Simulation summary

crystal & case & theory & remark & share of the named motion in the band [%] \\
\hline
α-cristobalite SiO2(101) with 4.9 single silanols per nm² & band of the bend of OH bonded to Si (the lower in wavenumber of 2 such; 3 modes per cell) at the reacting site after the step In-O-H* + HfCl4 → In-O-HfCl3* + HCl (earlier: InMe3 binds at O-H and loses Me as CH4, then H2O replaces the grafted group's Me with OH, releasing CH4 (twice)), 1.6 nm² cell & r2SCAN+rVV10 & the product may have lower forms & 58 \\